First-principles data

Q: What does RPBE at r²SCAN's lattice give for Cu on Ga's site next to interstitial Li in zinc-blende GaAs in F-43m (charge -1, C3v symmetry)?
A: The length of the Li–Cu bond at the defect center in a supercell of 64 lattice sites with single-k-point sampling is 2.405 Å.